First-principles data

ωB97X-D3(BJ) predicts that the gas-phase reaction HfCp2Cl2 + cyclo[OSiH2OSiH2OSiH2] → Hf(OSiH2OSiH2OSiH2Cl)Cp2Cl (second reactant: a molecular model of a siloxane ring of three Si; surface modeled: silica) has a Hf-Cl distance (reacting bond in the first reactant) of 2.41 Å, a Hf-Cl Mayer bond order (reacting bond in the first reactant) of 1.03, a Hirshfeld charge on the Hf in the first reactant of 0.51 e, a Si-O distance (reacting bond in the second reactant) of 1.64 Å, a Si-O Mayer bond order (reacting bond in the second reactant) of 1.11 and a Hirshfeld charge on the Si at the reaction site in the second reactant of 0.51 e.
ωB97X-D3(BJ) gives the transition state of the gas-phase protolysis HfCl4 + HI → HfCl3I + HCl (singlet path) a Hf-Cl distance (breaking bond) of 2.54 Å, a Hf-Cl Mayer bond order (breaking bond) of 0.65, a H-I distance (breaking bond) of 1.86 Å, a H-I Mayer bond order (breaking bond) of 0.51, a Hf-I distance (forming bond) of 2.92 Å and a Hf-I Mayer bond order (forming bond) of 0.59.
ωB97X-D3(BJ) gives the gas-phase reaction HfCp2Cl2 + C6H5OH → Hf(OC6H5)Cp2Cl + HCl (second reactant: a molecular model of a phenolic hydroxyl; surface modeled: an oxidised carbon mask, or a resist) a Hf-Cl distance (reacting bond in the first reactant) of 2.41 Å, a Hf-Cl Mayer bond order (reacting bond in the first reactant) of 1.03, a Hirshfeld charge on the Hf in the first reactant of 0.51 e, a H-O distance (reacting bond in the second reactant) of 0.96 Å and a H-O Mayer bond order (reacting bond in the second reactant) of 0.96.
ωB97X-D3(BJ) gives the gas-phase ligand exchange HfCl4 + BH3 → HfHCl3 + BH2Cl a Hf-Cl distance (reacting bond in the first reactant) of 2.31 Å, a Hf-Cl Mayer bond order (reacting bond in the first reactant) of 1.17, a Hirshfeld charge on the Hf in the first reactant of 0.66 e, a B-H distance (reacting bond in the second reactant) of 1.20 Å, a B-H Mayer bond order (reacting bond in the second reactant) of 0.98 and a Hirshfeld charge on the B in the second reactant of 0.18 e.
ωB97X-D3(BJ) predicts that gaseous HfCl3(NCO) (name: trichloro(isocyanato)hafnium) has a Hf-Cl distance (center to ligand) of 2.321 Å, a Hf-N distance of 2.005 Å, a Cl-Hf-Cl angle of 110 degrees and a Cl-Hf-N angle of 109 degrees.
ωB97X-D3(BJ) gives the gas-phase reaction HfCpCl3 + cyclo[CH2SiH2CH2SiH2] → Hf(CH2SiH2CH2SiH2Cl)CpCl2 (second reactant: a molecular model of a carbosilane ring of two Si; surface modeled: a low-k organosilicate) a Hf-Cl distance (broken bond, in the product) of 4.07 Å, a Hf-Cl Mayer bond order (broken bond, in the product) of 0.04, a Hf-C distance (new bond in the product) of 2.20 Å, a Hf-C Mayer bond order (new bond in the product) of 0.98, a Si-Cl distance (new bond in the product) of 2.07 Å and a Si-Cl Mayer bond order (new bond in the product) of 1.06.
ωB97X-D3(BJ) predicts that an intermediate minimum on the potential energy surface for the gas-phase ligand exchange HfCl4 + AlH3 → HfHCl3 + AlH2Cl (singlet, with both the old and the new bonds) has a Hf-Cl distance (bond that the reaction breaks) of 2.68 Å, a Hf-Cl Mayer bond order (bond that the reaction breaks) of 0.38, a Al-H distance (bond that the reaction breaks) of 1.66 Å, a Al-H Mayer bond order (bond that the reaction breaks) of 0.59, a Hf-H distance (bond that the reaction forms) of 2.11 Å and a Hf-H Mayer bond order (bond that the reaction forms) of 0.35.